r²SCAN run on SnSi7Ge8 in #111, neutral Si vacancy (site 4 of 4), 32-atom cell, from the pure elements finished: defect formation energy = 2.85 eV